## isolated neutral B–Sn atom pair, ΔE = E_pair − ΣE_atom, lowest electronic state identified
scalar-relativistic Hartree-Fock results
remark: not checked against measurements
interaction energy ΔE_int at 0.4 Å: 997.3 eV
interaction energy ΔE_int at 0.45 Å: 740.6 eV
interaction energy ΔE_int at 0.5 Å: 560.7 eV
interaction energy ΔE_int at 0.6 Å: 323.9 eV
interaction energy ΔE_int at 0.7 Å: 191.0 eV
interaction energy ΔE_int at 0.8 Å: 117.1 eV

## amorphous SiO2 surface bearing 4.1 Si-CH3 groups per square nanometer, etch step (*O)3Si(CH3) + HF(g) + HF(g) → (*O)3SiF + CH4(g) + HF(g) (HF replacing CH3, with a second HF as the proton's relay), Si center with bond distances of 1.61, 1.64 and 1.66 Å to O and 1.84 Å to C before reaction, 1.84 Å bond cleaved, 1.45 nm² simulation cell
HSE06-D3(BJ)//r²SCAN+rVV10 results
remark: one patch of a glass that a learned potential made; one site of one small amorphous model
calculated E_gap (thin slab, incl. surface states, before reaction): 6.96 eV
E_HOMO − E_vac of the slab before reaction: -7.94 eV
lowest unoccupied level of the slab relative to the vacuum level before reaction: -0.98 eV
calculated thin-slab energy gap at the reaction saddle point, taking surface states into account: 6.89 eV

## amorphous oxide of In and Ga in the atomic ratio 3:1, O atom (bonded to 3 In; 3.67 Å from the defect) at interstitial H (charge -1; as a hydroxyl; nearest metals In at 2.5 Å, In at 2.5 Å, In at 2.8 Å, In at 3.0 Å and In at 3.1 Å)
DFT-r2SCAN results
remark: such values missed their lab check; a learned potential made the glass; it may ionize in a larger cell; metals trap two of the electrons, and in HSE06 such forms are almost never as stable as charge +1; includes a lasting rearrangement of the glass
C_Q(¹⁷O): 4.90 MHz
η_Q: 0.47

## otherwise H-covered 4H-SiC(000-1), reaction CH3Cl(g) → CH3* + Cl* (dissociative adsorption) at two neighbouring top atoms (bare C and bare C), 0.98 nm² cell
HSE06-D3(BJ)//r²SCAN+rVV10 results
remark: not checked against measurements
binding energy before reaction (negative if bound): -0.35 eV
reaction energy relative to the separated reactants: -3.75 eV

## amorphous InGaZnO_x (In/Ga/Zn molar ratio 5/1/3), In atom (bonded to 5 O; to 6 O without the defect; 2.29 Å from the defect) at an O vacancy (charge +2; the missing O was bonded to 3 In and 1 Zn; nearest metals In at 2.3 Å, In at 2.3 Å, Zn at 2.6 Å, In at 2.6 Å and In at 3.7 Å)
DFT-r2SCAN results
remark: not checked against measurements; a learned potential made the glass; without the cell's charged background, about 0.2 eV higher per unit of positive charge; with the core hole its sign may differ
In 1s binding energy shift in the initial-state approximation, relative to the In mean in the pristine film: 0.41 eV
In 1s BE shift (initial state only, same atom, defective minus pristine): 0.41 eV

## gaseous Y(OH)3, name: trihydroxoyttrium
CCSD(T)//ωB97X-D3(BJ) results
remark: not checked against measurements
IP_vert: 10.70 eV
first adiabatic ionization energy: 9.90 eV

## aqueous conversion of [Mn(OH)3(H2O)]⁻ (distorted tetrahedral, sextet) to [Mn(OH)3]⁻ (trigonal planar, sextet), equation balanced using liquid H2O
PBE0-D3(BJ)/SMD//B3LYP-D4 with no outer waters results
remark: not checked against measurements
standard Gibbs energy change (ΔG°, 25 °C): 7.7 kJ/mol

## isolated neutral Ne–Tc atom pair, ΔE = E_pair − ΣE_atom, lowest electronic state identified
scalar-relativistic CCSD(T) results
remark: not checked against measurements
interaction energy ΔE_int at 0.7 Å: 268.8 eV
interaction energy ΔE_int at 0.8 Å: 162.7 eV
interaction energy ΔE_int at 0.9 Å: 104.5 eV
interaction energy ΔE_int at 1 Å: 69.07 eV
interaction energy ΔE_int at 1.1 Å: 46.07 eV
interaction energy ΔE_int at 1.2 Å: 30.63 eV

## nickel (Ni) (Fm-3m), substitutional Co on the Ni site at the 1/2⟨110⟩ edge dislocation, slip vector 1/2⟨110⟩ on (111), line sense along ⟨112⟩, one defect per 8.7 Å of dislocation length
r²SCAN on RPBE geometries results
remark: this method missed its lab check
defect–dislocation binding energy, positive for attraction: 0.06 eV

## zinc blende Al0.67Sc0.33N with Ge on 12.5% of the cation sites and compensating vacancies on 4.17% of the cation sites, stress-free, one quasi-random Al24Sc16Ge6N48 cell
DFT-PBEsol results
remark: not checked against measurements
a: 4.553 Å

## CHNH2(ads) → CNH2(ads) + H(ads) on Si-terminated tetragonal MoSi2(112)
harmonic transition-state theory on RPBE//rev-vdW-DF2 results
remark: the surface itself rearranges
log10 of the rate constant of the forward reaction in s⁻¹ at 200 °C: 4.4
log10 of the rate constant of the forward reaction in s⁻¹ at 300 °C: 6.0
log10 of the rate constant of the forward reaction in s⁻¹ at 400 °C: 7.1

## SiHF2(a) → SiHF(a) + F(a) step on the C49-TiSi2(021) slab terminated by Si (bulk cell with a < c < b)
RPBE//rev-vdW-DF2 results
remark: not checked against measurements
surface reaction energy ΔE, each adsorbate in its own cell: 0.12 eV

## amorphous form of InGaZnO4, Zn atom (neighbours O at 1.95, 1.99, 2.04 and 2.09 Å; nearest metal Ga at 2.78 Å; 2.13 Å from the defect) at an O vacancy (charge +2; the missing O was bonded to 1 Ga and 3 Zn; nearest metals Zn at 2.1 Å, Zn at 2.6 Å, Zn at 2.7 Å, Ga at 2.9 Å and In at 3.5 Å)
DFT-r2SCAN results
remark: not checked against measurements; a learned potential made the glass; without the cell's charged background, about 0.2 eV higher per unit of positive charge; with the core hole its sign may differ
Zn 1s binding energy shift in the initial-state approximation, relative to the Zn mean in the pristine film: 0.69 eV
Zn 1s BE shift (initial state only, same atom, defective minus pristine): 0.49 eV

## SiCl3I* → SiCl2I* + Cl* on the Si-terminated TaSi2(10-12) surface
harmonic transition-state theory on optB88-vdW//rev-vdW-DF2 results
remark: the same calculation in rev-vdW-DF2 missed its lab check on barriers
log10 of the rate constant of the forward reaction in s⁻¹ at 200 °C: 7.6
log10 of the rate constant of the forward reaction in s⁻¹ at 300 °C: 8.4
log10 of the rate constant of the forward reaction in s⁻¹ at 400 °C: 9.0
base-10 logarithm of the per-site reverse rate constant in s⁻¹ at 300 °C and unit coverages: -2.1
log10 of the reaction probability per gas-surface collision at 300 °C: -3.4

## gaseous CoCp(NH3), name: ammine(cyclopentadienyl)cobalt
ωB97M-V without VV10//ωB97X-D3(BJ) results
remark: not checked against measurements
static electronic polarizability (α_xx + α_yy + α_zz)/3: 13.9 Å3

## gas-phase dissociation InMe(AsH3) → InMe + AsH3
CCSD(T)//ωB97X-D3(BJ) results
remark: not checked against measurements
dissociation energy at 0 K: 0.10 eV

## amorphous Na2Si2O5 network, reaction Si-O + H2O → Si-OH + H-O of one molecule with one Si-O bond, single site chosen for a low-energy product: bond length 1.67 Å, Si under attack bound to 4 O, departing O bound to 2 Si and 1 Na with angles of 92° and 150° to that bond
rev-vdW-DF2 on r²SCAN+rVV10 geometries results
remark: barely checked against measurements; a learned potential made the glass; other bonds change too; probably about 0.2 eV too low, to judge by coupled cluster on molecules; the search is unsure in glasses with a metal
transition-state energy relative to the gas-phase molecule and pristine glass: 0.72 eV

## a single Pt adatom at a B step (with a triangular microfacet) of Cu(111)
r²SCAN+rVV10 results
remark: this method missed its lab check on barriers; the adatom is metastable, as it's lower once it enters or rearranges the surface
activation energy for adatom hopping on the upper terrace: 0.044 eV
activation energy for adatom hopping along the foot of the step: 0.547 eV
step-edge crossing barrier for a downward hop, referenced to the adatom at the upper edge: 0.995 eV
ESB for a descending hop (descent transition state relative to terrace transition state): 0.832 eV
energy barrier for an adatom at the upper step edge to descend by exchange with a step-edge atom: 0.019 eV
step-edge (Ehrlich–Schwoebel) barrier for interlayer exchange, descent saddle minus terrace saddle: -0.144 eV

## I4/mmm Al4Ca(100) with a flat, clean surface, primitive 2D unit cell of the surface
LAK + Boltzmann transport results
remark: the same calculation in r2SCAN missed its lab check on pure metals
non-specularity 1 − p of electron scattering (0 if specular): 0.280
Δρ·d per surface, thick-film limit, averaged over current directions: 16.81 μΩ cm nm
Δρ·d per surface, thick-film limit, I ∥ [010]: 10.43 μΩ cm nm
Δρ·d per surface, thick-film limit, I ∥ [001]: 23.21 μΩ cm nm
fraction of drift momentum lost in electron scattering, 1 - p, before relaxation (0 if specular): 0.262
surface-scattering contribution to the resistivity–thickness product per surface, thick-film limit, for fully diffuse scattering (p = 0): 60.03 μΩ cm nm

## decomposition of adsorbed SiBr2Cl to adsorbed SiBrCl and adsorbed Br on silicon-terminated TiSi(210) (indexed with b < c < a)
harmonic transition-state theory on r²SCAN+rVV10//rev-vdW-DF2 results
remark: the same calculation in rev-vdW-DF2 missed its lab check on barriers
log10 of the rate constant of the forward reaction in s⁻¹ at 200 °C: 11.5
log10 of the rate constant of the forward reaction in s⁻¹ at 300 °C: 11.7
log10 of the rate constant of the forward reaction in s⁻¹ at 400 °C: 11.8
base-10 logarithm of the per-site reverse rate constant in s⁻¹ at 300 °C and unit coverages: 10.7

## aqueous equilibrium [FeCl3(H2O)2]⁻ ⇌ [FeCl3(OH)]²⁻ + H2O + H⁺
ωB97M-V/SMD//B3LYP-D4 with no outer waters and a literature proton hydration energy results
remark: this method missed its lab check; the method's mean absolute error on like measurements is 4.1 log units
dissociation constant (pKa, 25 °C): 9.8
Δ_rG° at 25 °C: 56.1 kJ/mol

## HfCl4 adsorbed on fluorinated rutile GeO2(110), with 5.6 terminal F and 5.6 bridging F per nm², coverage 0.93 per nm², intact
r²SCAN+rVV10 results
remark: not checked against measurements; depends on the slab's thickness
E_ad (negative values indicate attraction to the surface): -0.57 eV

## isolated neutral Ru–Bi atom pair, lowest state found, V(r)/(Z_1Z_2e²/4πε_0r)
scalar-relativistic r²SCAN results
remark: not checked against measurements; lacks spin-orbit coupling, which matters here
Coulomb screening factor for atoms 1.2 Å apart: 0.00305
Coulomb screening factor for atoms 1.3 Å apart: 0.00218
Coulomb screening factor for atoms 1.4 Å apart: 0.00153
Coulomb screening factor for atoms 1.5 Å apart: 0.00106
Coulomb screening factor for atoms 1.6 Å apart: 0.000712
Coulomb screening factor for atoms 1.8 Å apart: 0.000277

## monoclinic (P21/c) HfO2 with Y on 6.25% of the cation sites and compensating vacancies on 1.56% of the O sites, clamped to the polar phase's (001) plane at +1% biaxial strain, in its own lowest orientation, one quasi-random Hf30Y2O63 cell
DFT-r2SCAN results
remark: not checked against measurements
minimum pseudocubic lattice parameter: 5.096 Å
intermediate pseudocubic lattice parameter: 5.257 Å
max(a_pc, b_pc, c_pc): 5.313 Å